DFT-PBE predicts that the neutral O interstitial (O_{i}) in fcc copper (27-atom supercell, elemental reference states) (remark: doubtful: it includes the strain energy of another functional's geometry) has a formation energy of 1.00 eV.
PET-OMat-S (machine-learned potential) gives a neutral Ti vacancy in TiTaRe2 (Fm-3m) (32-atom cell, from the pure elements) a formation energy of 5.39 eV.
revPBE predicts that neutral antisite La on the Nb sublattice (La_{Nb}) (site 2 of 2) in Nb2YLaO8 (C2, no. 5) (24-atom supercell, elemental reference states) (remark: doubtful: it includes the strain energy of another functional's geometry) has a formation energy of 3.89 eV.
rVV10 predicts that a neutral Br vacancy (site 1 of 3) in a sheet of Bi2In2As3Br3 (20-atom cell, from the pure elements) has a formation energy of 2.26 eV.
DFT-PBEsol gives a neutral vacant Cd site (Va_{Cd}) (site 2 of 3) in SnAl2Cd3O8 (Cm, no. 8) (28-atom supercell, elemental reference states) a formation energy of 5.23 eV.
DFT-PBEsol gives a neutral vacant Ta site (Va_{Ta}) in Al6TaTi (Cmmm, no. 65) (32-atom supercell, elemental reference states) a formation energy of 2.20 eV.
PET-OMAD-S (machine-learned potential) predicts that a neutral vacant S site (Va_{S}) (next to 2 Re and 1 Ta) in ReTaS2Te2 (Imm2, no. 44) (24-atom supercell, elemental reference states) has a formation energy of 3.30 eV.
revPBE gives a neutral vacant O site (Va_{O}) (site 2 of 3) in GeSi3O8 (Cmmm, no. 65) (24-atom supercell, elemental reference states) (remark: doubtful: it includes the strain energy of another functional's geometry) a formation energy of 4.55 eV.
r²SCAN+D3(BJ) gives a neutral vacant P site (Va_{P}) in Ga4PN3 (P-43m, no. 215) (64-atom supercell, elemental reference states) a formation energy of 1.97 eV.
PBE+rVV10L gives a neutral vacant W site (Va_{W}) (next to 6 S) in W2S3Se (P3m1, no. 156) (+1% biaxial (0001) strain, 24-atom supercell, elemental reference states) (remark: doubtful: it includes the strain energy of another functional's geometry) a formation energy of 6.15 eV.
DFT-PBEsol gives a neutral Ga-on-Sb antisite (next to 2 Ga and 2 In) in In2GaAlSb4 (P-4m2) (32-atom cell, from the pure elements) (remark: doubtful) a formation energy of 0.93 eV.
DFT (LDA) predicts that a neutral vacant In site (Va_{In}) in a sheet of GeIn2Te4 (28-atom supercell, elemental reference states) (remark: doubtful: it includes the strain energy of another functional's geometry) has a formation energy of 2.36 eV.
DFT (LDA) predicts that a neutral vacant P site (Va_{P}) (next to 4 Al) in Al4GaInP6 (C222, no. 21) (24-atom supercell, elemental reference states) (remark: doubtful: it includes the strain energy of another functional's geometry) has a formation energy of 4.17 eV.
MACE-MPA-0 (machine-learned potential) gives a neutral vacant O site (Va_{O}) in Nb2SrBaO6 (Fm-3m, no. 225) (30-atom supercell, elemental reference states) a formation energy of 5.59 eV.
DFT (LDA) predicts that a neutral vacant Sb site (Va_{Sb}) in zinc-blende indium antimonide (F-43m, no. 216) (supercell size: 32 atoms, chemical potential limit: Sb-rich) has a formation energy of 2.57 eV.
PBE+D3(BJ) predicts that a neutral Al vacancy (site 8 of 8) in Al8P3As5 (R3m) (48-atom cell, from the pure elements) (remark: doubtful: it includes the strain energy of another functional's geometry) has a formation energy of 3.91 eV.
DFT-r2SCAN predicts that a neutral W-on-Mo antisite (site 2 of 5) in W3Mo5N8 (Pm) (32-atom cell, from the pure elements) has a formation energy of 0.63 eV.
DFT-PBE predicts that a neutral vacant Cu site (Va_{Cu}) in Cu2H (C2/m, no. 12) (supercell size: 36 atoms, chemical potential limit: H-rich) has a formation energy of 0.55 eV.
DFT-PBEsol predicts that neutral antisite Ti on the Zr sublattice (Ti_{Zr}) in TiZrSi2 (Pmc21, no. 26) (32-atom supercell, elemental reference states) has a formation energy of 0.33 eV.
DFT-PBEsol predicts that a neutral vacant As site (Va_{As}) (next to 4 Ga) in AlGa2As2Sb (Imm2, no. 44) (30-atom supercell, elemental reference states) (remark: doubtful: it includes the strain energy of another functional's geometry) has a formation energy of 3.37 eV.
DFT-r2SCAN gives a neutral vacant Si site (Va_{Si}) (site 3 of 3) in Sn2Si3C2Ge3 (P1, no. 1) (30-atom supercell, elemental reference states) (remark: doubtful: it includes the strain energy of another functional's geometry) a formation energy of -0.15 eV.
PET-OMat-S (machine-learned potential) gives neutral antisite In on the Sc sublattice (In_{Sc}) (site 2 of 2) in In2Sc3N5 (C2/m, no. 12) (30-atom supercell, elemental reference states) a formation energy of 4.58 eV.
DFT-PBEsol predicts that a neutral vacant Ag site (Va_{Ag}) in AgW3 (Pm-3m, no. 221) (supercell size: 32 atoms, chemical potential limit: W-rich) has a formation energy of 4.27 eV.
DFT (LDA) gives a neutral vacant Co site (Va_{Co}) in NiCoSi4 (P4/mmm, no. 123) (-1% biaxial (001) strain, 24-atom supercell, elemental reference states) (remark: doubtful: it includes the strain energy of another functional's geometry) a formation energy of 3.16 eV.